Calculated properties

r2SCAN+rVV10 run on one copper atom on free-standing monolayer 1H-WSe2 with one tungsten vacancy, at the transition state for passing through (remark: the spin state depends on the k-mesh) finished: Hirshfeld moment of Cu = 0.37 μB, net spin moment = 3 μB